| formula | space group | system | functional | remark | result | lab value |
|---|---|---|---|---|---|---|
| Ti₂GaB | P6₃/mmc | - | PET-OMAD-S (machine-learned potential) | - | lowest q = 0 optical phonon frequency ν_opt (minus sign if imaginary) 85.92 1/cm | - |
| TaSe₂ | - | atomically thin sheet, uniaxial strain εyy = +2%, y in-plane and ⊥ shortest lattice vector | PET-MAD-S 1.6 (machine-learned potential) | - | lowest q = 0 optical phonon frequency ν_opt (minus sign if imaginary) 123.3 1/cm | - |
| fluorite CdF2 | Fm-3m | -3.6% biaxial strain in the (001) plane | PBEsol+D3(BJ) | - | lowest q = 0 optical phonon frequency ν_opt (minus sign if imaginary) 252.9 1/cm; ε∞ (isotropic average) 2.907; static refractive index n(0) averaged over directions 1.705; birefringence (ne − no) 0.029 | unstrained CdF2 (C1 (fluorite), Fm-3m): refractive index 1.56 (at 589 nm); unstrained CdF2 (fluorite, Fm-3m): electronic permittivity 2.4 (80 K) |
| wurtzite AlAs | - | - | GFN1-xTB (tight binding) | - | lowest q = 0 optical phonon frequency ν_opt (minus sign if imaginary) 38.14 1/cm | - |
| Sr₂ZrVO₆ | P4/mmm | - | PBE | - | lowest q = 0 optical phonon frequency ν_opt (minus sign if imaginary) -209.6 1/cm | - |
| 2H-AlP | - | -3.6% (112̄0) biaxial strain, out-of-plane dimension fixed | GFN1-xTB (tight binding) | - | lowest q = 0 optical phonon frequency ν_opt (minus sign if imaginary) 79.75 1/cm | - |
| half-Heusler VFeSb | - | - | LDA | - | lowest q = 0 optical phonon frequency ν_opt (minus sign if imaginary) 223.6 1/cm | - |
| Ca3NSb | Pm-3m | - | MACE-MPA-0 (machine-learned potential) | - | lowest q = 0 optical phonon frequency ν_opt (minus sign if imaginary) 112.9 1/cm | - |
| LiMgPdAu | F-43m | - | PET-OMat-S (machine-learned potential) | - | lowest q = 0 optical phonon frequency ν_opt (minus sign if imaginary) 122.1 1/cm | - |
| ordered PbHf₀.₅Zr₀.₅O₃ | P4/mmm | - | PBEsol | - | lowest q = 0 optical phonon frequency ν_opt (minus sign if imaginary) -123.9 1/cm | - |
| ZnGeN₂ | R3m | - | PET-MAD-S 1.6 (machine-learned potential) | - | lowest q = 0 optical phonon frequency ν_opt (minus sign if imaginary) 133.6 1/cm | - |
| GaBP2 | P3m1 | +2% biaxial strain in the (0001) plane, other dimensions held | SevenNet-0 (machine-learned potential) | - | lowest q = 0 optical phonon frequency ν_opt (minus sign if imaginary) 137.9 1/cm | - |
| W₄Mo₂Ir₃Ag₃ | Pm | - | PET-OMAD-S (machine-learned potential) | - | lowest q = 0 optical phonon frequency ν_opt (minus sign if imaginary) 79.10 1/cm | - |
| AgCuHgI₄ | P222 | (100) biaxial strain, ε = +0.8% | PBE | - | lowest q = 0 optical phonon frequency ν_opt (minus sign if imaginary) 27.04 1/cm | - |
| As2SeTe2 | R3m | - | PBE+D4 | - | lowest q = 0 optical phonon frequency ν_opt (minus sign if imaginary) 40.09 1/cm | - |
| ZrN | P6₃/mmc | -0.5% strain applied along the [0001] axis | r2SCAN | - | lowest q = 0 optical phonon frequency ν_opt (minus sign if imaginary) 130.4 1/cm | - |
| LiAu₂SbI₆ | P4/m | - | PBE+D3(BJ) | - | lowest q = 0 optical phonon frequency ν_opt (minus sign if imaginary) -69.68 1/cm | - |
| Cu3N | Pm-3m | -1.2% uniaxial strain along [001] | PET-MAD-S 1.6 (machine-learned potential) | - | lowest q = 0 optical phonon frequency ν_opt (minus sign if imaginary) 76.89 1/cm | - |
| GaBNP | P6̄m2 | (0001) biaxial strain, ε = +0.5% | PET-OMat-S+D3(BJ) (machine-learned potential) | - | lowest q = 0 optical phonon frequency ν_opt (minus sign if imaginary) -58.47 1/cm | - |
| PbI2 | - | sheet | PBEsol | - | lowest q = 0 optical phonon frequency ν_opt (minus sign if imaginary) 63.44 1/cm | - |
| Cu₂GaScO₄ | P3̄m1 | in the unit cell of Cu₂GaAlO₄ | PBEsol | - | lowest q = 0 optical phonon frequency ν_opt (minus sign if imaginary) 21.48 1/cm; ε∞ (isotropic average) 6.545 | - |
| In2AsP | P-4m2 | +2% uniaxial strain along [001], other dimensions held | PBE | - | lowest q = 0 optical phonon frequency ν_opt (minus sign if imaginary) 57.87 1/cm | - |
| Pb₂CdCl₆ | I4/mmm | - | PET-OMAD-S (machine-learned potential) | - | lowest q = 0 optical phonon frequency ν_opt (minus sign if imaginary) -49.65 1/cm | - |
| BaFe2SnO6 | R32 | - | PET-OMat-S (machine-learned potential) | - | lowest q = 0 optical phonon frequency ν_opt (minus sign if imaginary) -194.5 1/cm | - |
| B₃PAs₂ | Imm2 | (100) biaxial strain, ε = +2.4% | rev-vdW-DF2 | - | lowest q = 0 optical phonon frequency ν_opt (minus sign if imaginary) 179.8 1/cm | - |
| KCuH₂O₂ | C2 | - | LDA | - | lowest q = 0 optical phonon frequency ν_opt (minus sign if imaginary) -56.86 1/cm | - |
| BiRuO3 | R3c | - | CHGNet 0.3.0 (machine-learned potential) | doubtful: it relaxed to a cell whose proportions differ from the given one's by over 8% | lowest q = 0 optical phonon frequency ν_opt (minus sign if imaginary) 59.86 1/cm | - |
| CsNaNiF₆ | F4̄3m | - | MACE-MPA-0 (machine-learned potential) | - | lowest q = 0 optical phonon frequency ν_opt (minus sign if imaginary) -93.67 1/cm | - |
| ordered GaAl₀.₅In₀.₅Se₃ | Cm | - | SevenNet-l3i5 (machine-learned potential) | - | lowest q = 0 optical phonon frequency ν_opt (minus sign if imaginary) 35.51 1/cm | - |
| CdCl₂ | R3̄m | +4.5% [11̄00]/[0001] shear strain | PBEsol+D3(BJ) | - | lowest q = 0 optical phonon frequency ν_opt (minus sign if imaginary) 132.9 1/cm | - |
| Ta₂O₅ | Cmmm | +2% uniaxial deformation along [010], cell otherwise fixed | CHGNet 0.3.0 (machine-learned potential) | - | lowest q = 0 optical phonon frequency ν_opt (minus sign if imaginary) -43.21 1/cm | - |
| WMo2N3 | C2/m | - | PET-MAD-S 1.6 (machine-learned potential) | - | lowest q = 0 optical phonon frequency ν_opt (minus sign if imaginary) 105.7 1/cm | - |